DFT results

compound; system; theory; remark; result
monoclinic (P21/c) ZrO2 with Sn on 6.25% of the cation sites; stress-free, one quasi-random Zr30Sn2O64 cell; r2SCAN+rVV10; -; "Sn effective coordination number 6.5; mean Sn bond length 2.113 Å; Zr effective coordination number 6.7; mean Zr bond length 2.141 Å; O effective coordination number 3.4; mean O bond length 2.141 Å"
H interstitial in amorphous In-Ga-Zn-O (In:Ga:Zn = 1:1:4); model 2 (156 atoms/cell); r2SCAN; "a learned potential made the glass; the activation energy is too high, to judge by measurements"; Em (long-range, from the deepest site), q = +1 1.28 eV
Mo(110) with a terrace Cl coverage of 3.6 nm⁻²; etch step *MoOCl2 + *Cl → MoOCl3(g) (the Mo is an adatom, and takes Cl from the terrace), 1.12 nm² slab cell; r2SCAN+rVV10; the saddle may be that of another motion; ZPE(TS) − ZPE(IS) 0.00 eV
perovskite CaTiO₃ with 1 Sc_Ti and 1 Ta_Ti substitutions in 8 formula units; lowest-energy configuration found, zero stress, space group P1, pseudocubic axes with a ≤ b ≤ c; PBEsol; the same calculation in PBEsol on the r2SCAN+rVV10 structure missed its lab check; "optical dielectric constant along the a axis 5.74; high-frequency dielectric constant along b 5.76; ε^∞_cc 5.69"